| crystal | symmetry | case | method | frequency of the lowest Γ-point optical mode (negative values denote imaginary frequencies) [cm-1] |
|---|---|---|---|---|
| Li₄NaS₄Tl₃ | No. 215 | - | PET-OMAD-S+D3(BJ) (machine-learned potential) | -77.09 |
| cubic perovskite H₃KMg | - | (001) biaxial strain, ε = +0.75% | SevenNet-l3i5 (machine-learned potential) | 168.4 |